Computed values

formula, space group, system, functional, result
wurtzite GaN co-doped with Be (4.17% of cation sites) and Zr (4.17% of cation sites), -, "stress-free, one quasi-random Ga44Be2Zr2N48 cell", r²SCAN+rVV10, density 6.022 g cm⁻³; effective polar phonon frequency normal to the c axis 551 cm^-1; effective frequency of polar phonons polarized along c 522 cm^-1
Cu, Fm-3m, "randomly placed Zr atoms on Cu sites, 2.9 per 100 lattice sites", PBEsol, density 9.20 g cm⁻³; volume dilatation referred to a perfect lattice of as many sites (uncertain by no less than 0.5 percentage points) 3.1 %